Task: estimate the r2SCAN+D3(BJ) result for Sr4Sn2PO7 (Cmm2) (far pair).
Answer: net spin magnetization integrated over the cell 2 μ_B, maximum spin magnetic moment on a single atom 0.478 μ_B and pair interaction energy (negative = attractive) -1.002 eV

Q: What does HSE06 give for As substituting for Se (next to 1 Rh and 2 Sb) in a sheet of RhSbSe4 (1 in 24) (remark: doubtful)?
A: The net spin magnetization integrated over the cell is 1 μ_B.

Q: What does M05-2X give for an iron dopant on a cobalt site in hexagonal ClCoHO (P6_3mc) (25% Fe)?
A: The net spin magnetization integrated over the cell is 13 μ_B and the maximum spin magnetic moment on a single atom is 3.759 μ_B.

Q: What does PBEsol give for a manganese dopant on a magnesium site in cubic Mg2C (magnesium methanide) (Fm-3m) (1 in 32)?
A: The net spin magnetization integrated over the cell is 5 μ_B and the maximum spin magnetic moment on a single atom is 3.696 μ_B.

Q: What does TASK give for a vanadium dopant on a titanium site (site 1 of 2) in trigonal C4Si3Ti (P3m1) (25% V)?
A: The net spin magnetization integrated over the cell is 1 μ_B and the maximum spin magnetic moment on a single atom is 0.927 μ_B.

Q: What does DD-r2SCANH give for Sb substituting for Se (site 3 of 3) in Cd5ZnS3Se3 (R3) (1 in 12)?
A: The net spin magnetization integrated over the cell is 1 μ_B and the maximum spin magnetic moment on a single atom is 0.399 μ_B.

Task: estimate the r2SCAN0 result for a neutral germanium self-interstitial in hexagonal C4Ge3Si (P-6m2) (32-atom cell) (remark: doubtful: the moment doesn't fit the electron count, so bands are partly filled on this k-mesh).
Answer: net spin magnetization integrated over the cell 1 μ_B and maximum spin magnetic moment on a single atom 0.289 μ_B

Task: estimate the AK13 result for a bismuth dopant on a tellurium site (next to 6 Li and 3 Na) in hexagonal LiNaTe (P-62m) (11.1% Bi).
Answer: net spin magnetization integrated over the cell 1 μ_B and maximum spin magnetic moment on a single atom 0.341 μ_B

Task: estimate the SCAN+rVV10 result for Zn substituting for Tl in Tl2ReCl6 (Fm-3m) (1 in 8) (remark: not the ground state).
Answer: net spin magnetization integrated over the cell 11 μ_B and maximum spin magnetic moment on a single atom 2.358 μ_B

Q: What does HISS give for a nickel dopant on a cobalt site in rhombohedral Co3CuS8 (R-3) (1 in 6) (remark: doubtful)?
A: The net spin magnetization integrated over the cell is 5 μ_B.

Task: estimate the r2SCAN result for an indium dopant on a magnesium site in orthorhombic Ca3MgO4 (Cmmm) (1 in 4).
Answer: net spin magnetization integrated over the cell 1 μ_B and maximum spin magnetic moment on a single atom 0.265 μ_B

Task: estimate the r2SCAN result for a zirconium dopant on a copper site in chalcopyrite copper gallium disulfide (1 in 8) (remark: doubtful: the moment doesn't fit the electron count, so bands are partly filled on this k-mesh).
Answer: net spin magnetization integrated over the cell 1.667 μ_B and maximum spin magnetic moment on a single atom 0.865 μ_B